First-principles data

The band of the antisymmetric N-H stretch of NH2 bonded to Si (2 modes per cell) at the reacting site after the step N-H* + HfCl4 → N-HfCl3* + HCl on 2×1-reconstructed (100) face of silicon with each row consisting of identically oriented NH$_2$–Si–Si–H dimers (cell area 1.2 nm²) was studied in rev-vdW-DF2 (remark: the product may have lower forms), where its harmonic freq. (intensity-weighted avg.) equals 3470 cm^-1.
Within r²SCAN+rVV10, the band of the antisymmetric N-H stretch of NH2 bonded to Hf (one mode per cell) at the reacting site after the step O-HfCl3* + NH3 → O-HfCl2(NH2)* + HCl (earlier: HfCl4 binds at O-H and loses Cl as HCl) on α-cristobalite SiO2(101) with 4.9 single silanols per nm² (1.6 nm² cell) (remark: such values missed their lab check in r2SCAN+rVV10; the product may have lower forms) is found to have a vibrational frequency in the harmonic approximation of 3565 cm^-1, a ν$_{anh}$ (Morse estimate) of 3408 cm^-1 and a harmonic frequency with H replaced by D of 2625 cm^-1.